Computed values

Calculations on the breakup of the free Y(NCO)3⁻ ion into separated Y(NCO)2 and NCO⁻ fragments with ωB97M-V//ωB97X-D3(BJ) (remark: not checked against measurements) yield a dissociation energy at 0 K of 3.42 eV. Calculations on the gas-phase dissociation CoH(cod)⁻ → Co(cod) + H⁻ (cod: 1,5-cyclooctadiene) with ωB97M-V//ωB97X-D3(BJ) (remark: not checked against measurements; spin-contaminated) yield a dissociation energy at 0 K of 2.49 eV. With ωB97M-V//ωB97X-D3(BJ), we obtain for the gas-phase dissociation BMe2(SiMe3)⁻ → BMe(SiMe3) + CH3⁻ (remark: not checked against measurements; more diffuse functions might bind the anion more; the ion is at best metastable) a dissociation energy at 0 K of 4.12 eV. Calculations on the gas-phase dissociation Sb(SiMe3)Cl2⁺ → Sb(SiMe3)Cl⁺ (rearranged) + Cl with ωB97M-V//ωB97X-D3(BJ) (remark: not checked against measurements) yield a dissociation energy at 0 K of 2.53 eV. With ωB97M-V//ωB97X-D3(BJ), we obtain for the gas-phase dissociation CoF(iPr-amd)⁺ → Co(iPr-amd) + F⁺ (iPr-amd: N,N'-diisopropylacetamidinato) (remark: not checked against measurements; a ground state's spin is unsure) a dissociation energy at 0 K of 15.44 eV. Calculations on the gas-phase dissociation VCp(OH)⁻ → V(OH) + Cp⁻ with ωB97M-V//ωB97X-D3(BJ) (remark: not checked against measurements; the ion is at best metastable) yield a dissociation energy at 0 K of 2.50 eV. With ωB97M-V//ωB97X-D3(BJ), we obtain for the gas-phase dissociation Co(CF3)(CO)4⁻ → Co(CF3)(CO)3⁻ + CO (remark: not checked against measurements; the double hybrid and the other functionals disagree) a dissociation energy at 0 K of 0.16 eV. With ωB97M-V//ωB97X-D3(BJ), we obtain for the gas-phase dissociation Fe(CO)4(NMe3)⁺ → Fe(CO)4⁺ + NMe3 (remark: not checked against measurements; far from the other functionals; the double hybrid and the other functionals disagree; a ground state's spin is unsure) a dissociation energy at 0 K of 1.67 eV. Calculations on the gas-phase dissociation NbF5(OMe2)⁺ (in loosely held pieces) → NbF5 + Me2O⁺ with ωB97M-V//ωB97X-D3(BJ) (remark: not checked against measurements) yield a dissociation energy at 0 K of 0.34 eV. Calculations on the gas-phase dissociation ScCl2(NMe2)⁻ → ScCl(NMe2)⁻ + Cl with ωB97M-V//ωB97X-D3(BJ) (remark: not checked against measurements) yield a dissociation energy at 0 K of 5.59 eV. Calculations on the gas-phase dissociation SbH(tBu)2⁺ → Sb(tBu)2⁺ + H with ωB97M-V//ωB97X-D3(BJ) (remark: not checked against measurements) yield a dissociation energy at 0 K of 2.28 eV. Calculations on the gas-phase dissociation Zr(NMe2)3(O2CH)⁺ → Zr(NMe2)2(O2CH) + NMe2⁺ (rearranged) with ωB97M-V//ωB97X-D3(BJ) (remark: not checked against measurements) yield a dissociation energy at 0 K of 2.66 eV. With ωB97M-V//ωB97X-D3(BJ), we obtain for the gas-phase dissociation SiMe3(hfac)⁻ → SiMe2(hfac) + CH3⁻ (hfac: hexafluoroacetylacetonato) (remark: not checked against measurements) a dissociation energy at 0 K of 3.07 eV. Calculations on the gas-phase dissociation VCpF⁻ → VF⁻ + Cp with ωB97M-V//ωB97X-D3(BJ) (remark: not checked against measurements; a ground state's spin is unsure; the ion is at best metastable; a dipole-bound anion wouldn't show in this basis) yield a dissociation energy at 0 K of 3.50 eV. Calculations on the gas-phase dissociation SiCl2(NMe2)⁺ → SiCl2 + NMe2⁺ (rearranged) with ωB97M-V//ωB97X-D3(BJ) (remark: not checked against measurements) yield a dissociation energy at 0 K of 1.31 eV. With ωB97M-V//ωB97X-D3(BJ), we obtain for the gas-phase dissociation Sc(OEt)3⁻ → Sc(OEt)2⁻ + OEt (remark: not checked against measurements; a structure keeps a stray imaginary mode) a dissociation energy at 0 K of 4.32 eV. With ωB97M-V//ωB97X-D3(BJ), we obtain for the gas-phase dissociation W(C2Me2)(CO)5⁻ (in loosely held pieces) → W(C2Me2)(CO)4⁻ + CO (C2Me2: 2-butyne) (remark: not checked against measurements) a dissociation energy at 0 K of 0.60 eV. With ωB97M-V//ωB97X-D3(BJ), we obtain for the gas-phase dissociation SeCl(NEt2)⁻ (in loosely held pieces) → Se(NEt2) + Cl⁻ (remark: not checked against measurements) a dissociation energy at 0 K of 0.72 eV. Calculations on the gas-phase dissociation LaH(NMe2)2⁺ → La(NMe2)2 + H⁺ with ωB97M-V//ωB97X-D3(BJ) (remark: not checked against measurements) yield a dissociation energy at 0 K of 9.58 eV. With ωB97M-V//ωB97X-D3(BJ), we obtain for the gas-phase dissociation BCl(NMe2)2⁺ → BCl(NMe2) + NMe2⁺ (rearranged) (remark: not checked against measurements) a dissociation energy at 0 K of 2.62 eV. Calculations on the gas-phase dissociation IrCp(vtms)(CO)⁻ → IrCp(CO)⁻ + SiMe3(vinyl) (vtms: vinyltrimethylsilane) with ωB97M-V//ωB97X-D3(BJ) (remark: not checked against measurements; the ion is at best metastable; a dipole-bound anion wouldn't show in this basis) yield a dissociation energy at 0 K of 1.07 eV. With ωB97M-V//ωB97X-D3(BJ), we obtain for the gas-phase dissociation SeH(OSiMe3)⁺ → Se(OSiMe3) + H⁺ (remark: not checked against measurements) a dissociation energy at 0 K of 8.14 eV. With ωB97M-V//ωB97X-D3(BJ), we obtain for the gas-phase dissociation Zn(NMe2)2⁺ → Zn(NMe2) + NMe2⁺ (rearranged) (remark: not checked against measurements) a dissociation energy at 0 K of 1.32 eV. Calculations on the gas-phase dissociation SnF(hmds)⁺ → SnF⁺ + hmds (hmds: bis(trimethylsilyl)amido) with ωB97M-V//ωB97X-D3(BJ) (remark: not checked against measurements) yield a dissociation energy at 0 K of 2.73 eV. Calculations on the gas-phase dissociation Zr(GeH3)(NMe2)3⁺ → Zr(GeH3)(NMe2)2 + NMe2⁺ (rearranged) with ωB97M-V//ωB97X-D3(BJ) (remark: not checked against measurements) yield a dissociation energy at 0 K of 2.42 eV. With ωB97M-V//ωB97X-D3(BJ), we obtain for the Mg(NiPr2) + Cl⁺ dissociation channel of isolated MgCl(NiPr2)⁺ (remark: not checked against measurements) a dissociation energy at 0 K of 10.72 eV. Calculations on the gas-phase dissociation P(NH2)(OtBu)2⁺ → P(OtBu)2 + NH2⁺ with ωB97M-V//ωB97X-D3(BJ) (remark: not checked against measurements) yield a dissociation energy at 0 K of 7.40 eV. Calculations on the gas-phase dissociation WCl5(NiPr2)⁺ → WCl4(NiPr2) + Cl⁺ with ωB97M-V//ωB97X-D3(BJ) (remark: not checked against measurements; the ion is at best metastable) yield a dissociation energy at 0 K of 6.10 eV. With ωB97M-V//ωB97X-D3(BJ), we obtain for the gas-phase dissociation Sn(OH)(iPr-amd)⁻ → Sn(OH) + iPr-amd⁻ (iPr-amd: N,N'-diisopropylacetamidinato) (remark: not checked against measurements; the ion is at best metastable; a dipole-bound anion wouldn't show in this basis) a dissociation energy at 0 K of 1.63 eV. Calculations on the gas-phase dissociation ScCl2(OtBu)⁺ → ScCl2 + OtBu⁺ (rearranged) with ωB97M-V//ωB97X-D3(BJ) (remark: not checked against measurements; unsure, as CCSD(T) disagrees) yield a dissociation energy at 0 K of 1.37 eV. With ωB97M-V//ωB97X-D3(BJ), we obtain for the gas-phase dissociation AlMe(SMe)⁺ → AlMe + SMe⁺ (rearranged) (remark: not checked against measurements) a dissociation energy at 0 K of 3.67 eV. With ωB97M-V//ωB97X-D3(BJ), we obtain for the gas-phase dissociation NbCl5(NHMe2)⁻ → NbCl5⁻ + HNMe2 (remark: not checked against measurements) a dissociation energy at 0 K of 0.94 eV.